According to DFT (r2SCAN), an O vacancy holding one H (charge 0; as H on metal; the missing O was bonded to 2 In and 1 Ga; nearest metals Ga at 1.7 Å, In at 2.3 Å, In at 3.3 Å, Ga at 3.5 Å and Zn at 3.7 Å) in InGaZnO₄ quenched into the amorphous state at 270 K ps⁻¹ (remark: not checked against measurements; a learned potential made the glass; this form is never the stable one in HSE06) has a root-mean-square width of the entire electron spin resonance spectrum arising from indium, gallium and hydrogen hyperfine interactions of 729.2 mT, a standard deviation of the complete electron paramagnetic resonance line shape from hyperfine coupling to all indium, gallium and hydrogen nuclei but the single largest contributor of 10.7 mT and a spin delocalization (participation ratio, fraction of the ~170-atom cell) of 0.024.